Computed values

crystal  space group  case  functional  remark  result
hydroxylated monoclinic HfO2(-111), with 2.3 terminal OH and 2.3 bridging OH per nm²  -  surface Hf atom (bonded to 6 O, and to O of the adsorbate; 1.9 Å below the adsorbate-free surface's top heavy atom; one of 2 alike) beside the adsorbed product of the step Fe(CO)5 → Fe(CO)4* + CO, coverage 0.76 per nm²  HSE06 ΔSCF on r2SCAN+rVV10 geometries  its lab check passed, but had no case like this; the product may have lower forms; less sure, as electrons probably drifted into a level that the hole pulls down; less sure for a transition metal in a compound  Hf 4f7/2 binding energy shift relative to the substrate peak 0.22 eV
short-circuited metal-insulator-metal stack (metal: Pt(111), insulator: wurtzite Al₀.₆₇Sc₀.₃₃N(0001))  -  8 cation planes thick, ordered alloy with zigzag chains of the rarer cation, fcc Pt strained to fit the film, abrupt single-domain model, with Ga in place of all the outermost cations at its top interface  r2SCAN+rVV10  not checked against measurements; such voltages were far off in lab checks, mostly with the wrong sign  built-in voltage Vbi (top minus bottom electron barrier, D = 0) -0.04 V
4H-SiC(0001), with one OH on each top Si atom  -  Al atom (bonded to 3 C, and to O of the surface) of intact adsorbed AlMe3, coverage 1.02 per nm²  r2SCAN ΔSCF on r2SCAN+rVV10 geometries  not checked against measurements; an idealized termination  Al 2p3/2 BE shift from Al bound to 3 C in gas-phase TMA -2.15 eV; initial-state contribution to the Al 2p3/2 core-level binding-energy shift relative to Al bonded to 3 C in gaseous AlMe3 -0.84 eV; final-state (screening) contribution to the Al 2p3/2 core-level shift relative to Al bonded to 3 C in gaseous AlMe3 -1.31 eV
amorphous GaZnO_x (Ga/Zn = 1/2)  -  O atom (neighbours Ga at 1.88 Å (which has 4 O), Zn at 1.95 Å (4 O), Zn at 1.99 Å (4 O)), no defects, quench #2, broadening = 1 eV, energy calibrated to expt. ZnO peak  LAK with a full core hole on r2SCAN geometries  not checked against measurements; a learned potential made the glass  O K-edge absorption cross section at the 1st of 3 peaks 0.98 Mb; peak absorption cross section at the oxygen K edge (2nd peak out of 3) 0.88 Mb; O K-edge absorption cross section at the 3rd of 3 peaks 0.40 Mb
TiSi2  Cmcm  Ir on Ti's site, rich limits set by the pure elements or spontaneous vacancies, ignoring other compounds  RPBE on r2SCAN geometries  not checked against measurements  solution energy of Ir under Ti-rich conditions, relative to bulk Ir 2.01 eV; solution energy of Ir under Si-rich conditions, relative to bulk Ir 0.63 eV
Ge  -  substitutional gallium impurity paired with a substitutional silicon impurity, at the measured lattice, charge -1, C3v symmetry, local vibrational mode: the highest of 2, mainly a stretch of Ga-Si  DFT-HSE06  -  harmonic vibrational frequency (64-site supercell, single k-point) 398 cm^-1
silver impurity at the CSL Σ3 (112)[11̄0] symmetric tilt boundary in face-centred cubic iridium  -  solute on the Ir site 0.5 Å away from the interface plane, boundary area of 0.72 nm² per solute atom  DFT-r2SCAN  this method missed its lab check  solute binding energy relative to a substitutional site in bulk Ir, negative if bound -0.30 eV
zircon-type HfSiO₄  -  hafnium-site titanium paired with an oxygen monovacancy, charge +1, spin 1/2, about Cs symmetry, nucleus: Ti with 7 O at 2.02 to 2.50 Å, part of the defect and with the most spin  DFT-HSE06  transition-metal guests' couplings missed their lab check; much of the isotropic part may be the PAW potential's error; the orbital term is left out, and may be large  ⁴⁷Ti principal hyperfine coupling constant (smallest in magnitude) 18.1 MHz; intermediate-magnitude principal value of the ⁴⁷Ti hyperfine tensor 41.2 MHz; principal titanium-47 hyperfine parameter of greatest magnitude 80.2 MHz; core contribution to A_iso(⁴⁷Ti) 62.0 MHz
SiMe3Cl adsorbed on bare β-Si3N4(10-10)  -  coverage 0.76 per nm², intact  r2SCAN+rVV10  at best metastable, as a reacted form is lower in r2SCAN+rVV10  E_def(surface) 0.44 eV; adsorbate distortion energy 0.30 eV; interaction energy (E_int) of the distorted fragments, adsorbate and surface -2.17 eV; nonlocal dispersion contribution to the adsorption energy -0.35 eV
bare wurtzite ZnO(101̄0)  -  ordered monolayer of the thiol C6H6S (R-SH → RS* + H*, R = phenyl, H* on a surface anion), grafting density 3.98 molecules/nm², 2 per simulation cell  r2SCAN+rVV10 on rev-vdW-DF2 geometries  this kind of calculation missed its lab check; such changes were mostly too negative  Φ_coated − Φ_uncoated (step in E_vac at zero band bending) -0.81 eV
polar orthorhombic (Pca21) HfO₂ with La on 6.25% of the cation sites and compensating vacancies on 1.56% of the O sites  -  (001) film, biaxial strain ε = +2%, one quasi-random cation arrangement in a Hf₃₀La₂O₆₃ cell  r2SCAN+rVV10  -  mean Hf bond length 2.138 angstrom; mean O bond length 2.144 angstrom
interfacial Ta in the Ir(111)/SiO₂(0001) coincidence interface (crystalline SiO₂, α-quartz structure, O-terminated)  -  substitutional at the most loosely packed Ir site, 0.83 nm² per solute, 13:4 supercell matching, rotation 13.9°, in-plane strain in SiO₂ of -0.4% and -0.4%  DFT-r2SCAN  not checked against measurements; an idealized interface, with no sites tried inside the SiO2; the partner has distorted; may depend strongly on the coverage  solute binding energy relative to a substitutional site in bulk Ir, negative if bound 0.03 eV
MgO(100), initially bare, with O swapped for 2 F at 0.7 nm⁻²  -  recoil ejection of MgF from the surface, collective outward-normal kick to MgF including bridging ligands, 4 Mg-O, 1 Mg-F and 1 F-Mg surface bonds, Mg 1.41 Å below the highest atom, 1.41 nm² cell, 0 K  PBEsol on r2SCAN geometries  not checked against measurements  energy required to fully detach neutral MgF without re-optimisation of either fragment 8.71 eV
amorphous In-Ga-Zn oxide (In:Ga:Zn = 2:3:1)  -  In atom (with a share of the trapped electrons; neighbours O at 2.16, 2.21, 2.22, 2.30 and 2.38 Å; nearest metal Ga at 2.72 Å; 2.41 Å from the defect) at an O vacancy (charge 0; the missing O was bonded to 2 In and 1 Ga; nearest metals Ga at 1.5 Å, In at 2.4 Å, In at 2.5 Å, Zn at 2.9 Å and Ga at 2.9 Å)  LAK ΔSCF on r2SCAN geometries  not checked against measurements; a learned potential made the glass  ΔBE(In 3d) relative to the In mean in the defect-free film -0.73 eV
V_O with added N near the a-HfO₂/a-In₃GaZn₂O₈ interface  -  depth in a-HfO₂ = 0.0 Å, relative to interface 2  DFT-r2SCAN  one site in one model; the glass itself may hold the carrier; includes a wider rearrangement of the stack; the same calculation in HSE06 missed its lab check  Et − Ev (+4/+3), a-In₃GaZn₂O₈ 0.47 eV; Et − Ev (+4/+2), a-In₃GaZn₂O₈ 0.45 eV
amorphous Ga-Zn oxide (Ga:Zn = 5:1)  -  O atom (bonded to 3 Ga; 3.23 Å from the defect) at an O vacancy with one H 2.2 Å away (charge -1; as H on metal; the missing O was bonded to 2 Ga and 1 Zn; the metals nearest to the vacant site are Ga at 1.6 Å, Ga at 1.7 Å, Zn at 2.4 Å, Ga at 3.0 Å and Ga at 3.1 Å)  LAK on r2SCAN geometries  such values missed their lab check; a learned potential made the glass; metals trap two of the electrons  ¹⁷O C_Q 5.12 MHz
outward diffusion of O at the TiN(100) surface  -  O_sub → O_ads at 1.4 atoms nm⁻², minimum-energy sites, subsurface site taken within the first 2.15 Å  rev-vdW-DF2 + harmonic transition-state theory  not checked against measurements; a host atom moved far off its site  decimal logarithm of the rate constant k in reciprocal seconds at 200 °C 12.4; decimal logarithm of the rate constant k in reciprocal seconds at 300 °C 12.5; decimal logarithm of the rate constant k in reciprocal seconds at 400 °C 12.5
1T-HfS₂  No. 164  hafnium-site rhodium, each chemical potential set to the energy per atom of the pure element  rev-vdW-DF2 with HSE06 band edges  not checked against measurements  energy of defect formation with the Fermi level at the gap centre 4.14 eV; defect charge state q (EF at midgap) -1 e
bixbyite In₂O₃  No. 206  indium-site gadolinium, at the 24d position, 6 × O at ⟨d⟩ = 2.19 Å  DFT-HSE06  a further charge may be stable  only thermodynamically stable charge state 0.00 e
AlN  -  nitrogen-site sulfur paired with a nitrogen monovacancy, charge +1, spin 1/2, about C1 symmetry, nucleus: Al with 3 N at 1.87 to 1.91 Å, 3.11 Å from the atom with the most spin  PBEsol on HSE06 geometries  the isotropic part lacks core polarization  ²⁷Al Fermi contact coupling A_iso 177 MHz; ²⁷Al dipolar hyperfine coupling b (A∥ = a_iso + 2b) 11.5 MHz
Os  P63/mmc  dissolved In  DFT-r2SCAN  this method missed its lab check on differences between solutes  Q_vac (equilibrium, from the most stable site) 5.82 eV
amorphous Nb2O5  -  reaction Nb-O + H2 → Nb-H + H-O of one molecule with one Nb-O bond, at one 1.88 Å bond picked for a low transition state and for a low product, with the attacked Nb bonded to 5 O, and the leaving O to 2 Nb at an angle of 99° to the bond  rev-vdW-DF2 on r2SCAN+rVV10 geometries  the same calculation in r2SCAN+rVV10 missed its lab check on reaction energies; a learned potential made the glass; other bonds change too; the search is unsure in glasses with a metal; reducing the cations instead may be far more favourable; the attacked bond doesn't fully break  reaction energy ΔE referenced to the isolated molecule and the bare glass, negative if favorable -0.24 eV
(Zn, H) co-doped anatase TiO₂ (1 Zn_Ti + 2 H_i in 16 f.u.)  -  most favorable arrangement found, P1 symmetry, no external stress  r2SCAN+rVV10  not checked against measurements  VBM O fraction 0.84; VBM Zn fraction 0.11; VBM Ti fraction 0.05; CBM Ti fraction 0.98
a-SiO₂ surface at a coverage of 4.1 OH/nm²  -  band of the O-H stretch of hydrogen-bonded OH bonded to Si (one mode per cell) at the reacting site after the step O-H* + SiMe3Cl → O-SiMe2Cl* + CH4, computational cell 1.5 nm² in area  r2SCAN+rVV10  one small patch, and a learned potential made the glass; the product may have lower forms  mean internuclear distance r of the bonds taking part in the stretch 0.972 angstrom; k∥ (Cartesian, interatomic, along the bond) 44.1 eV/Å²; HB length (H...Cl) 2.22 angstrom